Computed values

According to LAK on r²SCAN geometries, a Ga atom (bonded to 4 O; 3.65 Å from the defect) at an O vacancy holding two H (charge 0; as two H on metals; the missing O was bonded to 2 Ga and 2 Zn; nearest metals Ga at 2.2 Å, Ga at 2.4 Å, Zn at 2.5 Å, Zn at 2.6 Å and Ga at 3.6 Å) in amorphous oxide of Ga and Zn in the atomic ratio 2:1 (remark: such values missed their lab check; a learned potential made the glass) has a C_Q(⁷¹Ga) of -15.1 MHz.

At the LAK on r²SCAN geometries level, a Ga atom (bonded to 4 O; 3.43 Å from the defect) at interstitial H (charge -1; as a hydroxyl; nearest metals Ga at 2.4 Å, Ga at 2.5 Å, Ga at 2.5 Å, Ga at 2.7 Å and Ga at 2.8 Å) in amorphous oxide of In and Ga in the atomic ratio 1:5 (remark: such values missed their lab check; a learned potential made the glass; metals trap two of the electrons, and in HSE06 such forms are almost never as stable as charge +1; the sign means little, as η is near 1) shows a C_Q(⁷¹Ga) of 7.6 MHz.

At the HSE06 on r²SCAN geometries level, a Ga atom (neighbours O at 1.83, 1.91, 1.92 and 1.99 Å; H at 1.76 Å; nearest metal Ga at 2.93 Å; 1.76 Å from the defect) at an O vacancy holding one H (charge -1; as H on metal; the missing O was bonded to 1 In, 2 Ga and 1 Zn; nearest metals Zn at 1.6 Å, Ga at 2.0 Å, Ga at 2.1 Å, In at 2.5 Å and Ga at 2.9 Å) in amorphous In-Ga-Zn oxide (In:Ga:Zn = 2:3:1) (remark: such values missed their lab check; a learned potential made the glass; it may ionize in a larger cell; metals trap two of the electrons, and in HSE06 such forms are almost never as stable as charge +1) shows a C_Q(⁷¹Ga) of -17.6 MHz and an EFG asymmetry parameter η of 0.74.

According to LAK on r²SCAN geometries, a Ga atom (bonded to 4 O; 3.31 Å from the defect) at an O vacancy holding two H (charge +2; as one H on metal and a hydroxyl; the missing O was bonded to 3 Ga; nearest metals Ga at 1.9 Å, Ga at 2.3 Å, Ga at 2.5 Å, Ga at 2.7 Å and Ga at 2.9 Å) in Ga2O3 in the amorphous state (remark: such values missed their lab check; a learned potential made the glass) has a C_Q(⁷¹Ga) of 18.9 MHz.

At the HSE06 on r²SCAN geometries level, a Ga atom (bonded to 4 O; 2.65 Å from the defect) at interstitial H (charge +1; as a hydroxyl; nearest metals Ga at 2.3 Å, Zn at 2.4 Å, Zn at 2.4 Å, Ga at 2.7 Å and Zn at 2.7 Å) in In-Ga-Zn oxide (amorphous, 1:3:2 metal atomic ratio) (remark: such values missed their lab check; a learned potential made the glass) shows a C_Q(⁷¹Ga) of -19.1 MHz.

At the HSE06 on r²SCAN geometries level, a Ga atom (bonded to 4 O; 3.46 Å from the defect) at interstitial H (charge -1; as a hydroxyl; nearest metals Zn at 2.4 Å, Ga at 2.5 Å, Ga at 2.6 Å, Zn at 2.6 Å and Ga at 2.9 Å) in amorphous oxide of Ga and Zn in the atomic ratio 1:1 (remark: such values missed their lab check; a learned potential made the glass; metals trap two of the electrons) shows a C_Q(⁷¹Ga) of -9.5 MHz.

At the r²SCAN level, a Ga atom (bonded to 4 O at 1.85 to 1.93 Å) in amorphous oxide of Ga and Zn in the atomic ratio 5:1 (pristine structure from quench run 3) (remark: such values missed their lab check; a learned potential made the glass) shows a C_Q(⁷¹Ga) of 25.8 MHz and an EFG asymmetry parameter η of 0.43.

According to LAK on r²SCAN geometries, a Ga atom (bonded to 6 O; 3.77 Å from the defect) at interstitial H (charge -1; as H on metal; nearest metals In at 1.8 Å, Zn at 2.5 Å, Ga at 2.9 Å, In at 3.1 Å and Ga at 3.1 Å) in melt-quenched amorphous InGaZnO4 (quench rate 3 K/ps) (remark: such values missed their lab check; a learned potential made the glass; usually not the lowest form at this charge; includes a lasting rearrangement of the glass) has a C_Q(⁷¹Ga) of 10.6 MHz.